| Compound | System | Functional | Remark | Result |
|---|---|---|---|---|
| SiOₓ glass (x = 1.5, simulated as Si44O66) | reaction Si-O + NH3 → Si-NH2 + H-O of one molecule with one Si-O bond, one bond picked for low TS energy, r = 1.64 Å, attacked Si coordination: 3 O + 1 Si, leaving O coordination: 2 Si, angle at leaving atom: 141° | r2SCAN+rVV10 | the glass is a bond-switching model | zero-point correction to the energy of the molecule beside the bond before it reacts (relative to the free gas and the empty glass) 0.14 eV; zero-point correction to the transition-state energy (relative to the free gas and the empty glass) -0.01 eV; zero-point correction to the reaction energy (from the free gas and the empty glass) 0.07 eV |
| amorphous As2Se3 | reaction Se-Se + H2O → Se-OH + H-Se of one molecule with one Se-Se bond, at one 2.36 Å bond picked for a low transition state, with the attacked Se bonded to 1 Se and 1 As, and the leaving Se to 1 Se and 1 As at an angle of 99° to the bond | r2SCAN+rVV10 | a learned potential made the glass | zero-point correction to the energy of the molecule beside the bond before it reacts (relative to the free gas and the empty glass) 0.05 eV; zero-point correction to the reaction energy (from the free gas and the empty glass) -0.01 eV |
| a-SiCN:H (21 at.% H, Si46N32C26H28) | reaction Si-N + H2 → Si-H + H-N of one molecule with one Si-N bond, single site selected for low ETS, d(Si–N) = 1.94 Å, attacked Si bonded to 2 N + 2 C, leaving N to 3 Si, ∠Si–N–Si = 103° and 144° from this bond | r2SCAN+rVV10 | the glass is a bond-switching model; this glass's gap and easiest reactions may be those of defects | zero-point correction to the energy of the molecule beside the bond before it reacts (relative to the free gas and the empty glass) 0.11 eV; zero-point correction to the transition-state energy (relative to the free gas and the empty glass) 0.15 eV; zero-point correction to the reaction energy (from the free gas and the empty glass) 0.33 eV |
| amorphous-phase SrTiO3 | reaction Ti-O + NH3 → Ti-NH2 + H-O of one molecule with one Ti-O bond, one representative 1.83 Å bond forming angles of 90°, 94° and 129° at O, with 5 O ligands on the attacked Ti and 2 Ti and 2 Sr on the leaving O | r2SCAN+rVV10 | a learned potential made the glass; other bonds change too | zero-point correction to the energy of the molecule beside the bond before it reacts (relative to the free gas and the empty glass) 0.12 eV |
| amorphous-phase Hf2Si2O5N2 | reaction Hf-O + H2 → Hf-H + H-O of one molecule with one Hf-O bond, at one 2.11 Å bond picked for a low product, with the attacked Hf bonded to 4 O and 2 N, and the leaving O to 3 Hf at angles of 91° and 122° to the bond | r2SCAN+rVV10 | a learned potential made the glass | zero-point correction to the energy of the molecule beside the bond before it reacts (relative to the free gas and the empty glass) 0.22 eV; zero-point correction to the transition-state energy (relative to the free gas and the empty glass) 0.15 eV |
| hydrogenated amorphous silicon carbide (SiC:H) with 42% H (modelled as Si40C44H60) | reaction Si-Si + CH3OH → Si-OCH3 + H-Si of one molecule with one Si-Si bond, at one 2.38 Å bond picked as typical, with the attacked Si bonded to 3 C and 1 Si, and the leaving Si to 3 C and 1 Si at angles of 97°, 109° and 115° to the bond | r2SCAN+rVV10 | the glass is a bond-switching model | zero-point correction to the energy of the molecule beside the bond before it reacts (relative to the free gas and the empty glass) 0.02 eV |
| amorphous SiOCN with 11% H (modelled as Si40O40N18C10H14) | reaction Si-O + CH3OH → Si-OCH3 + H-O of one molecule with one Si-O bond, at one 1.63 Å bond picked for a low transition state, with the attacked Si bonded to 4 O, and the leaving O to 2 Si at an angle of 144° to the bond | r2SCAN+rVV10 | the glass is a bond-switching model | zero-point correction to the energy of the molecule beside the bond before it reacts (relative to the free gas and the empty glass) 0.05 eV; zero-point correction to the transition-state energy (relative to the free gas and the empty glass) -0.05 eV; zero-point correction to the reaction energy (from the free gas and the empty glass) 0.06 eV |
| amorphous-phase Si4O5N2 | reaction Si-O + HCl → Si-Cl + H-O of one molecule with one Si-O bond, one representative site, d(Si–O) = 1.61 Å, ∠Si–O–Si = 167°, attacked Si bound to 2 O + 2 N, leaving O to 2 Si | r2SCAN+rVV10 | a learned potential made the glass | zero-point correction to the energy of the molecule beside the bond before it reacts (relative to the free gas and the empty glass) 0.07 eV; zero-point correction to the reaction energy (from the free gas and the empty glass) 0.15 eV |